According to DFT-r2SCAN, the (110) surface of Nb5Mo4Co (P4/mmm) (6.8 Å film) has an average DOS within approximately ±0.2 eV of the Fermi level of 0.985 states/eV per atom, a spin polarisation of the electronic states near the Fermi level of -4.26 % and a maximum spin magnetic moment on a single atom of 1.740 Bohr magnetons. According to DFT-PBEsol, the (100) facet of SrMgPdGe₂ (strontium magnesium palladium germanide) (I4̄m2) (6.4 Å film) (remark: doubtful) has an average DOS within approximately ±0.2 eV of the Fermi level of 0.554 states/eV per atom. According to HISS, La6In2N (Fm-3m) has an average DOS within approximately ±0.2 eV of the Fermi level of 0.433 states/eV per atom. At the optPBE-vdW level, the (100) facet of V-Pd compound VPd₅ (Cmmm) (7.7 Å film) shows an average DOS within approximately ±0.2 eV of the Fermi level of 1.177 states/eV per atom, a spin polarisation of the electronic states near the Fermi level of 43.27 % and a maximum spin magnetic moment on a single atom of 1.436 Bohr magnetons. According to DFT-r2SCAN, the (110) facet of Sc-Ir-Bi compound ScIrBi (F4̄3m) (6.8 Å film) has an average DOS within approximately ±0.2 eV of the Fermi level of 0.929 states/eV per atom. At the MVS level, the (110) surface of MgScZr2 (P4mm) (11.1 Å film) shows an average DOS within approximately ±0.2 eV of the Fermi level of 1.343 states/eV per atom. At the MS0 level, Sr₂O₅I(100) (C2) (13.6 Å film) (remark: doubtful: the cells may differ in a second way, such as a distortion that only some of them made, so their differences needn't come from the stated change) shows an average DOS within approximately ±0.2 eV of the Fermi level of 0.422 states/eV per atom. At the HSEsol level, the (111) facet of Yb-Tl compound YbTl₃ (Pm3̄m) (8.2 Å film) shows an average DOS within approximately ±0.2 eV of the Fermi level of 0.520 states/eV per atom. At the mBEEF level, Y₂Pt₆Si (yttrium platinum silicide) (R3̄m) shows an average DOS within approximately ±0.2 eV of the Fermi level of 0.328 states/eV per atom. According to DFT-r2SCAN, Rb₂PdPtO₄ (rubidium palladium platinum oxide) (Amm2) has an average DOS within approximately ±0.2 eV of the Fermi level of 0.729 states/eV per atom. According to DFT-HSE06, In₄AsSb₃(010) (C2/m) (4.2 Å film) (remark: doubtful) has an average DOS within approximately ±0.2 eV of the Fermi level of 0.220 states/eV per atom. According to DFT-r2SCAN, the (11-20) surface of PdAu3In3Sn3 (P3m1) (6.7 Å film) has an average DOS within approximately ±0.2 eV of the Fermi level of 0.489 states/eV per atom. At the DFT-PBEsol level, a (100)-cut slab of Au-Cu-In compound AuCu₂In₄ (about 11 Å thick (on the ordered crystal's own axes), with Cd for the outermost In) shows an average DOS within approximately ±0.2 eV of the Fermi level of 0.416 states/eV per atom. According to DFT-r2SCAN, the (101̄0) facet of Ba-Mg-Au compound BaMgAu (P6̄2m) (14.0 Å film) has an average DOS within approximately ±0.2 eV of the Fermi level of 0.725 states/eV per atom. At the DFT-PBEsol level, a (101) film of SrRuGa (about 8 Å thick (on the ordered crystal's own axes)) (remark: doubtful) shows an average DOS within approximately ±0.2 eV of the Fermi level of 0.533 states/eV per atom. At the DFT-HSE06 level, a (101̄0)-cut slab of Pd₂Te₃ (palladium telluride) (about 11 Å thick, with Se for the outermost Te) shows an average DOS within approximately ±0.2 eV of the Fermi level of 0.223 states/eV per atom. According to DFT-r2SCAN, the (101̄0) facet of CaScSe₂ (calcium scandium selenide) (R3̄m) (6.8 Å film) has an average DOS within approximately ±0.2 eV of the Fermi level of 0.668 states/eV per atom. According to DFT-r2SCAN, a (11-20) film of TiCoAl2 (about 8 Å thick (on the ordered crystal's own axes), with Cu for the outermost Al) (remark: doubtful: the run may have ended in a false, metastable or unconverged electronic or spin state) has an average DOS within approximately ±0.2 eV of the Fermi level of 0.676 states/eV per atom, a spin polarisation of the electronic states near the Fermi level of -5.26 % and a maximum spin magnetic moment on a single atom of 1.791 Bohr magnetons. According to HISS, the (110) facet of Ta-Mn compound TaMn (Pm3̄m) (8.6 Å film) has an average DOS within approximately ±0.2 eV of the Fermi level of 0.339 states/eV per atom, a spin polarisation of the electronic states near the Fermi level of -33.50 % and a maximum spin magnetic moment on a single atom of 3.703 Bohr magnetons. At the r²SCAN+SOC level, In₃B₂PAs₄(100) (Imm2) (5.7 Å film) shows an average DOS within approximately ±0.2 eV of the Fermi level of 0.145 states/eV per atom. According to DFT-PBEsol, the (110) facet of Mn-Ag-Zn compound MnAgZn (P4/nmm) (5.9 Å film) has an average DOS within approximately ±0.2 eV of the Fermi level of 0.581 states/eV per atom. According to r²SCAN+D3(BJ), NiI₃ (nickel iodide) (R3̄) (remark: doubtful: the cells may differ in a second way, such as a distortion that only some of them made, so their differences needn't come from the stated change) has an average DOS within approximately ±0.2 eV of the Fermi level of 0.855 states/eV per atom. At the DFT-r2SCAN level, the (001) facet of La-Ni-Cu compound LaNiCu₂ (P1̄) (12.0 Å film) shows an average DOS within approximately ±0.2 eV of the Fermi level of 0.568 states/eV per atom. At the DFT-r2SCAN level, the La-Pt-Pd-Sn compound La₂Pt₃PdSn₂ (P3m1) shows an average DOS within approximately ±0.2 eV of the Fermi level of 0.529 states/eV per atom. According to DFT-HSE06, the (001) surface of Nb6Mo5Ru (Immm) (20.3 Å film) has an average DOS within approximately ±0.2 eV of the Fermi level of 0.562 states/eV per atom. At the DFT-HSE06 level, the La-Sc-Pd compound LaScPd₂ (P4/mmm) shows an average DOS within approximately ±0.2 eV of the Fermi level of 0.731 states/eV per atom and a mean carrier speed at the Fermi energy of 5.205 10⁵ m/s. According to DFT-HSE06, the (110) facet of Mg-Zr-Pt compound MgZr₂Pt (P4mm) (7.0 Å film) has an average DOS within approximately ±0.2 eV of the Fermi level of 0.631 states/eV per atom. At the DFT (LDA) level, a two-dimensional crystal of TaWMo₃S₁₀ (tantalum tungsten molybdenum sulfide) (Cm) (2 layers) shows an average DOS within approximately ±0.2 eV of the Fermi level of 0.259 states/eV per atom. According to DFT-PBEsol, the (010) surface of Zn2SnAs3 (Cc) (12.2 Å film) has an average DOS within approximately ±0.2 eV of the Fermi level of 0.438 states/eV per atom. At the r²SCAN+SOC level, the (101̄0) facet of La-Au-Ag compound La₃Au₂Ag₃ (P6̄2m) (6.4 Å film) (remark: doubtful) shows an average DOS within approximately ±0.2 eV of the Fermi level of 0.704 states/eV per atom. At the DFT-PBEsol level, a (0001)-cut slab of Mg-Ir-Rh compound Mg₆Ir₂Rh (about 8 Å thick (on the ordered crystal's own axes)) shows an average DOS within approximately ±0.2 eV of the Fermi level of 0.415 states/eV per atom. According to DFT-PBEsol, the (101) surface of RhCo2Ni2Al5 (P4/mmm) (11.2 Å film) has an average DOS within approximately ±0.2 eV of the Fermi level of 0.562 states/eV per atom, a spin polarisation of the electronic states near the Fermi level of -10.09 % and a maximum spin magnetic moment on a single atom of 1.194 Bohr magnetons.